Computed values

Task: estimate the r²SCAN result for the (01-1) surface of Dy2Si2O7 [P-1].
Answer: surface energy γ 1.25 J/m^2